Calculated properties

PW6B95-D3(BJ)//ωB97X-D3(BJ) gives the gas-phase abstraction Ir(acac)(CO)2 + F → Ir(CH3C(O)CHC(CH2)O)(CO)2 + HF (acac: acetylacetonate) (remark: the same calculation in ωB97M-V missed its lab check on transition metals' reaction enthalpies) a reaction enthalpy at 298 K of -171.9 kJ/mol.

HSE06 ΔSCF on r²SCAN+rVV10 geometries gives an F atom (in F5Mo; bonded to Mo, and to Hf of the surface) of reacted MoF6 (split into F5Mo (on Hf and O) and F (on Hf)) on fluorinated monoclinic HfO2(001), with 7.6 bridging F per nm² (coverage 0.95 per nm²) (remark: its lab check passed, but had no case like this; one of several forms of this termination; the surface is metastable, as it has a lower form; other products may be lower) a core-level F 1s binding energy (from the vacuum level of the adsorbate-free surface, calibrated to one measured line) of 691.76 eV.

RPBE on r²SCAN geometries predicts that interstitial vanadium diffusion in tungsten carbide (W2C) (space group P-31m) (remark: not checked against measurements) has a migration barrier (within the (001) plane) of 1.12 eV, a migration barrier (in all three dimensions) of 1.94 eV and a solution energy at the highest saddle (against bulk V) of 5.09 eV.

PBEsol + harmonic transition-state theory on rescaled r²SCAN geometries and vibrations gives interstitial F diffusion in tantalum nitride (Ta5N6) (space group P6_3/mcm) (along [001], the fastest diffusion direction, p(HF) = p(H2) = 1 bar, assuming a dilute solution and no compound formation) (remark: not checked against measurements; the real crystal is probably full of vacancies, unlike this ideal one; one saddle of the network is mostly a move of host atoms, with an assumed prefactor) a log10 of the permeability in atoms/(m s) (100 °C) of -55.2, a log10 of the permeability in atoms/(m s) (400 °C) of -23.0 and a log10 of the permeability in atoms/(m s) (800 °C) of -8.0.

DFT-LDA predicts that the Mn-doped Σ9 (221)[1-10] symmetric tilt grain boundary in bcc Mo (substitutional at Mo site, 1.12 solute atoms/nm²) (remark: the functionals differ on the solute's moment) has a magnetic moment of the Mn solute of 0.00 μB.

HSE06 ΔSCF on r²SCAN+rVV10 geometries predicts that a surface Ga atom (bonded to 4 N, and to Al of the adsorbate; 1.2 Å below the adsorbate-free surface's top heavy atom) beside intact adsorbed AlCl3 on bare (10-10) face of GaN (θ = 1.01 nm⁻²) (remark: its lab check passed, but had no case like this; at best metastable, as a reacted form is lower) has a core-level Ga 2p3/2 binding-energy shift (relative to the substrate's own line) of 0.22 eV.

r²SCAN ΔSCF on r²SCAN+rVV10 geometries predicts that an N atom (bonded to 2 C and Hf, and to Al of the surface) of intact adsorbed Hf(NMe2)4 on AlN(10-10), with one F on each top Al and one H on each top N (θ = 1.08 nm⁻²) (remark: its lab check passed, but had no case like this) has a core-level N 1s binding energy (from the vacuum level of the adsorbate-free surface, calibrated to one measured line) of 404.05 eV, a core-level N 1s binding-energy shift (relative to the substrate's own line) of 0.61 eV, an initial-state part of the N 1s shift (relative to the substrate's own line) of 0.17 eV and a final-state (screening) part of the N 1s shift (relative to the substrate's own line) of 0.44 eV.

r²SCAN+rVV10 gives the reaction Ga (adatom) + Si (top layer) → Ga (top layer) + Si (adatom) (an adatom's exchange into the top layer) on clean 2×1 surface of pseudomorphic Si0.75Ge0.25(001) with the Si in-plane lattice parameter (in-plane strain −1.0%) (cell cross-section 2.36 nm² parallel to the surface) (remark: a bare dimer is flat rather than buckled in some state; one random arrangement of the alloy) a zero-point correction to the activation barrier of -0.02 eV and a zero-point correction to the reaction energy of 0.00 eV.

r²SCAN+rVV10 with PBEsol's Born charges and ε∞ predicts that perovskite SrZrO3 with 1 La for Sr and 1 Na for Sr in 8 formula units (lowest arrangement found, stress-free, space group Pm, pseudocubic axes a ≤ b ≤ c, single domain at 0 K and fixed strain) (remark: this method missed its lab check; the cell is polar, so this may be a frozen ferroelectric's response; its force constants are noisier than usual) has a mean static permittivity of 33.1, a static permittivity along a of 33.2, a static permittivity along b of 34.7 and a static permittivity along c of 31.4.

r²SCAN+rVV10 gives the band of the umbrella of CH3 bonded to Zn (one mode per cell) at the reacting site after the step Zn(CH3)2(g) + H* → ZnCH3* + CH4(g) (at a surface P atom; with one H on each dimer) on H/In0.5Ga0.5P(001)-2×2 (cell covering 1.3 square nanometres) (remark: not checked against measurements; the product may have lower forms) an infrared intensity (per cell, field normal to the surface) of 0.1 km/mol.

PBEsol on HSE06 geometries gives substitutional Ga (Ga_C) in cubic diamond (C) (charge +1, spin 1, about C3v symmetry, nucleus: C with 4 C at 1.51 to 1.56 Å, 1.51 Å from the atom with the most spin, mean of 6 alike) (remark: probably depends on the cell's size) an isotropic ¹³C hyperfine coupling a of -1.95 MHz, an axial ¹³C hyperfine coupling b (A∥ = a + 2b) of 1.45 MHz and a net spin on the atom (in its Voronoi cell) of 0.024 electrons.

ωB97X-D3(BJ) gives the transition state for the abstraction channel leading to Sn(CH2)(CH3)3 + CH4 in the gas-phase reaction of Sn(CH3)4 with CH3 (S = 1/2 pathway) a C-H distance (breaking bond) of 1.32 Å, a C-H Mayer bond order (breaking bond) of 0.53, a C-H distance (forming bond) of 1.37 Å and a C-H Mayer bond order (forming bond) of 0.52.

DD-PBE0 on HSE06 geometries predicts that a Si–C defect pair (Si_Hf–C_O) in ordered Hf0.5Zr0.5O2 (space group Pc) (polar orthorhombic phase, Hf and Zr in alternate (001) planes, charge -1, spin 1/2, on the O site with 2 Hf and 2 Zr at a mean 2.19 Å, about C1 symmetry, nucleus: Zr with 6 O at 2.04 to 2.28 Å and 1 C at 2.33 Å, 2.33 Å from the atom with the most spin) (remark: this charge is never the stable one; the isotropic part is numerically unsure by about 3 MHz; the isotropic part lacks core polarization) has an isotropic ⁹¹Zr hyperfine coupling a of -28.1 MHz.

r2SCAN meta-GGA predicts that a Na–Hf defect pair (Na_i–Hf_Si) in α-quartz SiO2 (space group P3_221) (net magnetization 0 μB (q = +1), 1 μB (q = 0)) (remark: one charge is never the lowest (negative U)) has a mass-weighted displacement ΔQ between the charge states (+1/0) of 4.51 amu^½ Å and a largest displacement of an atom between the charge states (+1/0) of 0.39 Å.

r2SCAN meta-GGA predicts that a Ga atom (bonded to 4 O; 3.76 Å from the defect) at interstitial H (charge +1; as a hydroxyl; nearest metals Zn at 2.3 Å, Zn at 2.4 Å, Zn at 2.4 Å, Ga at 2.6 Å and Zn at 3.1 Å) in amorphous Ga-Zn oxide (Ga:Zn = 1:5) (remark: not checked against measurements; a learned potential made the glass; includes a lasting rearrangement of the glass; without the cell's charged background, about 0.2 eV higher per unit of positive charge; with the core hole its sign may differ) has an initial-state Ga 1s binding-energy shift (relative to its element's mean in the defect-free film) of -0.09 eV and an initial-state Ga 1s binding-energy shift (relative to the same atom without the defect) of 0.08 eV.

r²SCAN+rVV10 predicts that a single Co adatom on Cu(111) with a quarter monolayer of N (remark: functionals disagree on its spin; the added element's arrangement is assumed) has a distance to the nearest N atom (at the easiest hop's saddle) of 1.72 Å, a height above the clean surface's outermost atom (at the easiest hop's saddle) of 1.02 Å, a Bader charge (at the easiest hop's saddle) of 1.00 e and a magnitude of its Hirshfeld spin moment (at the easiest hop's saddle) of 1.89 μB.

PBE0-D3(BJ)/SMD//B3LYP-D4 with no outer waters predicts that the aqueous reduction [WF5(OH)] + H⁺ + e⁻ → [WF5(H2O)] (remark: the same calculation in ωB97M-V/SMD missed its lab check; the method's mean absolute error on like measurements is 0.38 V) has a standard reduction potential vs SHE of 0.02 V.

HSE06 hybrid DFT predicts that oxygen vacancy near the HfO2/Ge(001) interface (2.4 Å into the amorphous HfO2 from interface 1, the upper (001) face of Ge against HfO2, total charge +1, reaction: H in the O vacancy → the vacancy + H on a nearby anion) (remark: one path at one site in one model; the vacancy has moved by the end; more than one step, with one saddle converged; not checked against measurements) has a reverse barrier of 2.89 eV.

rev-vdW-DF2//r²SCAN+rVV10 gives the reaction InCl3(g) → InCl2* + Cl* (dissociative adsorption; the two halves go to neighbouring atoms of two dimers in one row) at whichever two nearby dimer atoms give the lowest path (bare Si and bare Si) on clean Si(001)-2x1 (cell cross-section 2.36 nm² parallel to the surface) (remark: r2SCAN+rVV10 missed its lab check on barriers; a barrierless path may exist; a higher saddle may lie on the way; a lower path may exist; a state with two lone dangling bonds may have a lower, spin-polarized form; other bonds change too; the saddle covers only a later part of the step; the saddle may be that of another motion) an overall barrier (largest rise from any state to a later one) of 0.09 eV.

ωB97M-V/SMD//B3LYP-D4 predicts that the Si-N bond-breaking reaction in wet etching of silicon nitride (modeled as a Si(NH2)(OH)2-NHSiH3 cluster) by aqueous HF2⁻ with NH4⁺ (1 M pre-complexed etchant, +3 explicit H2O, associative route) (remark: this method missed its lab check) has a Gibbs energy of the reactant complex relative to the separated reactants (25 °C) of -0.3 kJ/mol, a Gibbs energy of the first transition state relative to the separated reactants (Si-F forms, 25 °C) of 23.8 kJ/mol, a Gibbs energy of the first intermediate relative to the separated reactants (adduct, 25 °C) of -30.9 kJ/mol, a Gibbs energy of the second transition state relative to the separated reactants (H transfer, 25 °C) of 21.5 kJ/mol, a Gibbs energy of the second intermediate relative to the separated reactants (adduct, 25 °C) of -7.5 kJ/mol and a Gibbs energy of the third transition state relative to the separated reactants (H transfer, 25 °C) of 9.0 kJ/mol.

DFT-LDA predicts that Mg-Si co-doped h-BN-like AlN (8.33% Mg, 8.33% Si of cation sites), constrained to be planar (+2% biaxial strain relative to the wurtzite phase's (0001) plane, one Al40Mg4Si4N48 SQS cell) (remark: not checked against measurements) has an energy relative to the wurtzite film of 241.6 meV per formula unit.

ωB97X-D3(BJ) gives the BBr2OH···H2O precursor complex on the gas-phase protolysis pathway to BBr(OH)2 + HBr (spin singlet) a B-Br distance (bond that the reaction breaks) of 1.94 Å, a B-Br Mayer bond order (bond that the reaction breaks) of 1.20, a H-O distance (bond that the reaction breaks) of 0.97 Å, a H-O Mayer bond order (bond that the reaction breaks) of 0.97, a B-O distance (bond that the reaction forms) of 3.41 Å and a B-O Mayer bond order (bond that the reaction forms) of 0.00.

harmonic transition-state theory on rev-vdW-DF2 gives SiH4* dissociation to SiH3* + H* on the Ru/Si termination of CsCl-type RuSi(110), Cl-precovered at 8.2 nm⁻² (0.97 nm² of surface per periodic cell) (remark: this method missed its lab check on clean surfaces' barriers; the surface itself rearranges; the layer has a lower arrangement that the search missed; the layer rearranges into a higher form than its reference, and a lower one may exist; the search may have missed a lower arrangement of the layer) a log10 of the forward rate constant in s⁻¹ (200 °C) of 9.3, a log10 of the forward rate constant in s⁻¹ (300 °C) of 10.0 and a log10 of the forward rate constant in s⁻¹ (400 °C) of 10.4.

r²SCAN+rVV10//rev-vdW-DF2 gives the surface reaction CH3CH(CH3)OH* → CH3C(CH3)OH* + H* over Rh(111) at a Me-amd coverage of 2.5 per nm² (1.57 nm² cell, Me-amd: N,N'-dimethylacetamidinate) (remark: the same calculation in rev-vdW-DF2 missed its lab check on clean surfaces' barriers; any barrier to entering the layer is left out; the slab's lower magnetic state isn't used) an energy of the transition state relative to the gas-phase reactant of 0.03 eV.